Compound  Symmetry  Case  Method  Result
wurtzite magnesium telluride  P6₃mc  -  AMSET without the carriers' screening of phonons (r2SCAN's bands fitted to HSE06's, with spin-orbit coupling)  relative contribution of polar optical phonons to hole scattering in the pure crystal at 900 K 91 %; ratio of the maximum p-type power factor along the best axis to the worst-axis power factor at the same carrier concentration (AMSET, 900 K) 1.0; peak thermoelectric power factor (PF) for holes along the most favorable axis calculated with AMSET at 900 K 9.3 μW/(cm K²); p-type conductivity at p = 10¹⁹ cm⁻³ and 900 K (AMSET) 7 S/cm; μh (p = 10¹⁹ cm⁻³, 900 K, AMSET) 4 cm²/(V s)
ZnBe2Se3  Cc  -  AMSET without the carriers' screening of phonons (r2SCAN's bands fitted to HSE06's, with spin-orbit coupling)  relative contribution of polar optical phonons to hole scattering in the pure crystal at 900 K 95 %; ratio of the maximum p-type power factor along the best axis to the worst-axis power factor at the same carrier concentration (AMSET, 900 K) 1.3; peak thermoelectric power factor (PF) for holes along the most favorable axis calculated with AMSET at 900 K 16.7 μW/(cm K²); p-type conductivity at p = 10¹⁹ cm⁻³ and 900 K (AMSET) 17 S/cm; μh (p = 10¹⁹ cm⁻³, 900 K, AMSET) 10 cm²/(V s)
Al2SiTe  I-42d  -  AMSET without the carriers' screening of phonons (r2SCAN's bands fitted to HSE06's, with spin-orbit coupling)  relative contribution of polar optical phonons to hole scattering in the pure crystal at 900 K 84 %; ratio of the maximum p-type power factor along the best axis to the worst-axis power factor at the same carrier concentration (AMSET, 900 K) 1.1; peak thermoelectric power factor (PF) for holes along the most favorable axis calculated with AMSET at 900 K 44.4 μW/(cm K²); p-type conductivity at p = 10¹⁹ cm⁻³ and 900 K (AMSET) 45 S/cm; μh (p = 10¹⁹ cm⁻³, 900 K, AMSET) 28 cm²/(V s)
hexagonal NaBeAs  P6₃/mmc  -  AMSET without the carriers' screening of phonons (r2SCAN's bands fitted to HSE06's, with spin-orbit coupling)  relative contribution of polar optical phonons to hole scattering in the pure crystal at 900 K 94 %; ratio of the maximum p-type power factor along the best axis to the worst-axis power factor at the same carrier concentration (AMSET, 900 K) 5.4; peak thermoelectric power factor (PF) for holes along the most favorable axis calculated with AMSET at 900 K 35.5 μW/(cm K²); p-type conductivity at p = 10¹⁹ cm⁻³ and 900 K (AMSET) 19 S/cm; μh (p = 10¹⁹ cm⁻³, 900 K, AMSET) 12 cm²/(V s)
tetragonal PbTeO₃ (lead tellurite)  P4₁  -  AMSET without the carriers' screening of phonons (r2SCAN's bands fitted to HSE06's, with spin-orbit coupling)  relative contribution of polar optical phonons to hole scattering in the pure crystal at 900 K 97 %; ratio of the maximum p-type power factor along the best axis to the worst-axis power factor at the same carrier concentration (AMSET, 900 K) 4.4; peak thermoelectric power factor (PF) for holes along the most favorable axis calculated with AMSET at 900 K 3.3 μW/(cm K²); p-type conductivity at p = 10¹⁹ cm⁻³ and 900 K (AMSET) 1 S/cm; μh (p = 10¹⁹ cm⁻³, 900 K, AMSET) 0.0 cm²/(V s)
half-Heusler TiPtGe  -  -  AMSET without the carriers' screening of phonons (r2SCAN's bands fitted to HSE06's, with spin-orbit coupling)  relative contribution of polar optical phonons to hole scattering in the pure crystal at 900 K 89 %; ratio of the maximum p-type power factor along the best axis to the worst-axis power factor at the same carrier concentration (AMSET, 900 K) 1.0; peak thermoelectric power factor (PF) for holes along the most favorable axis calculated with AMSET at 900 K 59.8 μW/(cm K²); p-type conductivity at p = 10¹⁹ cm⁻³ and 900 K (AMSET) 24 S/cm; μh (p = 10¹⁹ cm⁻³, 900 K, AMSET) 15 cm²/(V s)
monoclinic Cd₂ZnTe₃  Cc  temperature: 900, bands: hse06, carriers: holes, doping: 19  AMSET without the carriers' screening of phonons (r2SCAN's bands fitted to HSE06's, without spin-orbit coupling)  relative contribution of polar optical phonons to hole scattering in the pure crystal at 900 K 87 %; 1/τ_POP (holes, pure crystal, 900 K) 196.1 per ps; p-type conductivity at p = 10¹⁹ cm⁻³ and 900 K (AMSET) 19 S/cm; S (AMSET, p = 10¹⁹ cm⁻³, T = 900 K) 505 μV/K
monoclinic Sr₂Cu₂ZrS₅  C2/m  -  AMSET without the carriers' screening of phonons (r2SCAN's bands fitted to HSE06's, with spin-orbit coupling)  relative contribution of polar optical phonons to hole scattering in the pure crystal at 900 K 99 %; ratio of the maximum p-type power factor along the best axis to the worst-axis power factor at the same carrier concentration (AMSET, 900 K) 7.1; peak thermoelectric power factor (PF) for holes along the most favorable axis calculated with AMSET at 900 K 10.4 μW/(cm K²); p-type conductivity at p = 10¹⁹ cm⁻³ and 900 K (AMSET) 4 S/cm; μh (p = 10¹⁹ cm⁻³, 900 K, AMSET) 3 cm²/(V s)
Ba9Nb2O(CN2)N8  P-1  -  AMSET without the carriers' screening of phonons (r2SCAN's bands fitted to HSE06's, with spin-orbit coupling)  relative contribution of polar optical phonons to hole scattering in the pure crystal at 900 K 82 %; ratio of the maximum p-type power factor along the best axis to the worst-axis power factor at the same carrier concentration (AMSET, 900 K) 1.2; peak thermoelectric power factor (PF) for holes along the most favorable axis calculated with AMSET at 900 K 0.3 μW/(cm K²); p-type conductivity at p = 10¹⁹ cm⁻³ and 900 K (AMSET) 0.00 S/cm; μh (p = 10¹⁹ cm⁻³, 900 K, AMSET) 0.0 cm²/(V s)
chalcopyrite BeSnAs2  I-42d  temperature: 900, bands: hse06, carriers: holes, doping: 19  AMSET without the carriers' screening of phonons (r2SCAN's bands fitted to HSE06's, without spin-orbit coupling)  relative contribution of polar optical phonons to hole scattering in the pure crystal at 900 K 85 %; 1/τ_POP (holes, pure crystal, 900 K) 46.4 per ps; p-type conductivity at p = 10¹⁹ cm⁻³ and 900 K (AMSET) 105 S/cm; S (AMSET, p = 10¹⁹ cm⁻³, T = 900 K) 452 μV/K
tetragonal Rb₂ZnSnTe₄  I4̄2m  -  AMSET without the carriers' screening of phonons (r2SCAN's bands fitted to HSE06's, with spin-orbit coupling)  relative contribution of polar optical phonons to hole scattering in the pure crystal at 900 K 96 %; ratio of the maximum p-type power factor along the best axis to the worst-axis power factor at the same carrier concentration (AMSET, 900 K) 1.6; peak thermoelectric power factor (PF) for holes along the most favorable axis calculated with AMSET at 900 K 12.3 μW/(cm K²); p-type conductivity at p = 10¹⁹ cm⁻³ and 900 K (AMSET) 8 S/cm; μh (p = 10¹⁹ cm⁻³, 900 K, AMSET) 5 cm²/(V s)
monoclinic TaI₄ (tantalum tetraiodide)  C2/m  -  AMSET without the carriers' screening of phonons (r2SCAN's bands fitted to HSE06's, with spin-orbit coupling)  relative contribution of polar optical phonons to hole scattering in the pure crystal at 900 K 90 %; ratio of the maximum p-type power factor along the best axis to the worst-axis power factor at the same carrier concentration (AMSET, 900 K) 6.6; peak thermoelectric power factor (PF) for holes along the most favorable axis calculated with AMSET at 900 K 15.3 μW/(cm K²); p-type conductivity at p = 10¹⁹ cm⁻³ and 900 K (AMSET) 11 S/cm; μh (p = 10¹⁹ cm⁻³, 900 K, AMSET) 7 cm²/(V s)
tetragonal CuZn₂GaTe₄  I4̄2m  -  AMSET without the carriers' screening of phonons (r2SCAN's bands fitted to HSE06's, with spin-orbit coupling)  relative contribution of polar optical phonons to hole scattering in the pure crystal at 900 K 90 %; ratio of the maximum p-type power factor along the best axis to the worst-axis power factor at the same carrier concentration (AMSET, 900 K) 1.1; peak thermoelectric power factor (PF) for holes along the most favorable axis calculated with AMSET at 900 K 26.7 μW/(cm K²); p-type conductivity at p = 10¹⁹ cm⁻³ and 900 K (AMSET) 54 S/cm; μh (p = 10¹⁹ cm⁻³, 900 K, AMSET) 34 cm²/(V s)
chalcopyrite ZnSnP2  I-42d  -  AMSET without the carriers' screening of phonons (r2SCAN's bands fitted to HSE06's, with spin-orbit coupling)  relative contribution of polar optical phonons to hole scattering in the pure crystal at 900 K 85 %; ratio of the maximum p-type power factor along the best axis to the worst-axis power factor at the same carrier concentration (AMSET, 900 K) 1.1; peak thermoelectric power factor (PF) for holes along the most favorable axis calculated with AMSET at 900 K 70.6 μW/(cm K²); p-type conductivity at p = 10¹⁹ cm⁻³ and 900 K (AMSET) 68 S/cm; μh (p = 10¹⁹ cm⁻³, 900 K, AMSET) 42 cm²/(V s)
Cu2InAlSeS3  P1  -  AMSET without the carriers' screening of phonons (r2SCAN's bands fitted to HSE06's, with spin-orbit coupling)  relative contribution of polar optical phonons to hole scattering in the pure crystal at 900 K 95 %; ratio of the maximum p-type power factor along the best axis to the worst-axis power factor at the same carrier concentration (AMSET, 900 K) 1.1; peak thermoelectric power factor (PF) for holes along the most favorable axis calculated with AMSET at 900 K 21.1 μW/(cm K²); p-type conductivity at p = 10¹⁹ cm⁻³ and 900 K (AMSET) 8 S/cm; μh (p = 10¹⁹ cm⁻³, 900 K, AMSET) 5 cm²/(V s)
alpha-BaCu₂Se₂  -  -  AMSET without the carriers' screening of phonons (r2SCAN's bands fitted to HSE06's, with spin-orbit coupling)  relative contribution of polar optical phonons to hole scattering in the pure crystal at 900 K 99 %; ratio of the maximum p-type power factor along the best axis to the worst-axis power factor at the same carrier concentration (AMSET, 900 K) 3.9; peak thermoelectric power factor (PF) for holes along the most favorable axis calculated with AMSET at 900 K 8.4 μW/(cm K²); p-type conductivity at p = 10¹⁹ cm⁻³ and 900 K (AMSET) 11 S/cm; μh (p = 10¹⁹ cm⁻³, 900 K, AMSET) 7 cm²/(V s)
Ag2InGaS4  I-4  -  AMSET without the carriers' screening of phonons (r2SCAN's bands fitted to HSE06's, with spin-orbit coupling)  relative contribution of polar optical phonons to hole scattering in the pure crystal at 900 K 88 %; ratio of the maximum p-type power factor along the best axis to the worst-axis power factor at the same carrier concentration (AMSET, 900 K) 1.2; peak thermoelectric power factor (PF) for holes along the most favorable axis calculated with AMSET at 900 K 10.3 μW/(cm K²); p-type conductivity at p = 10¹⁹ cm⁻³ and 900 K (AMSET) 4 S/cm; μh (p = 10¹⁹ cm⁻³, 900 K, AMSET) 3 cm²/(V s)
triclinic Bi(N₃)₃ (bismuth triazide)  P1̄  -  AMSET without the carriers' screening of phonons (r2SCAN's bands fitted to HSE06's, with spin-orbit coupling)  relative contribution of polar optical phonons to hole scattering in the pure crystal at 900 K 99 %; ratio of the maximum p-type power factor along the best axis to the worst-axis power factor at the same carrier concentration (AMSET, 900 K) 2.4; peak thermoelectric power factor (PF) for holes along the most favorable axis calculated with AMSET at 900 K 1.9 μW/(cm K²); p-type conductivity at p = 10¹⁹ cm⁻³ and 900 K (AMSET) 1 S/cm; μh (p = 10¹⁹ cm⁻³, 900 K, AMSET) 1 cm²/(V s)
orthorhombic NbI₂Cl₂  Immm  -  AMSET without the carriers' screening of phonons (r2SCAN's bands fitted to HSE06's, with spin-orbit coupling)  relative contribution of polar optical phonons to hole scattering in the pure crystal at 900 K 95 %; ratio of the maximum p-type power factor along the best axis to the worst-axis power factor at the same carrier concentration (AMSET, 900 K) 1.8; peak thermoelectric power factor (PF) for holes along the most favorable axis calculated with AMSET at 900 K 3.6 μW/(cm K²); p-type conductivity at p = 10¹⁹ cm⁻³ and 900 K (AMSET) 1 S/cm; μh (p = 10¹⁹ cm⁻³, 900 K, AMSET) 0.0 cm²/(V s)
orthorhombic Mg₂VN₃  Cmc2₁  -  AMSET without the carriers' screening of phonons (r2SCAN's bands fitted to HSE06's, with spin-orbit coupling)  relative contribution of polar optical phonons to hole scattering in the pure crystal at 900 K 75 %; ratio of the maximum p-type power factor along the best axis to the worst-axis power factor at the same carrier concentration (AMSET, 900 K) 4.2; peak thermoelectric power factor (PF) for holes along the most favorable axis calculated with AMSET at 900 K 14.9 μW/(cm K²); p-type conductivity at p = 10¹⁹ cm⁻³ and 900 K (AMSET) 3 S/cm; μh (p = 10¹⁹ cm⁻³, 900 K, AMSET) 2 cm²/(V s)